Simulation summary

Formula & Symmetry & System & Functional & Remark & Electron affinity [eV] & experiment \\
\hline
Ga3PAsSb & Imm2 & (010) surface, 4.1 Å film & PBEsol & - & 3.92 & - \\
hexagonal gallium monotelluride & - & free-standing 2D crystal, 3 layers & r2SCAN+D3(BJ) & - & 4.14 & - \\
ordered Hf0.5Zr0.5O2(100) slab & Pmmn, #59 & 5.4 Å film & rev-vdW-DF2 & - & 2.49 & - \\
CaC2-II & C2/c & (010) surface, 4.1 Å film & PBE0@PBE & - & 1.55 & - \\
CFO3RbSr & - & film with its surfaces parallel to the (11-20) planes, about 8 Å thick & LAK & - & 1.60 & - \\
ordered Sr0.5Ca0.5S0.5Te0.5(11-20) slab & R3m, #160 & 4.4 Å film & PBE & - & 2.32 & - \\
elemental phosphorus & - & Sb on a lattice site in a sheet, under +0.8% of biaxial strain in its plane, 6.25% Sb & PBE+D3 & doubtful & 3.98 & - \\
quartz (silicon(IV) oxide) & P3_121, #152 & (0001) facet, 9.2 Å film & PW91 & - & 4.40 & SiO2 (phase not stated): electron affinity 0.9 eV \\
ordered Sn0.5Ge0.5(10-10) slab & P6_3mc, #186 & 3.7 Å film, hydrogen-capped & PBEsol & - & 3.53 & - \\
ordered AlSe0.5S0.5 & R3m, #160 & free-standing 2D crystal, 1 layer & LDA & - & 4.24 & - \\
PbTe & - & sheet & r2SCAN & - & 3.12 & - \\
ClCuPSb & P3m1, #156 & free-standing 2D crystal, 1 layer & HSEsol & doubtful & 5.67 & - \\